We ran r2SCAN on Au2CuSbSe4 (I-4, no. 82) (remark: doubtful: the cell and its end members may not have kept one structure) and found that its ΔE_mix vs. I-42m Cu3SbSe4 and I-42m Au3SbSe4 is 0.182 meV per atom.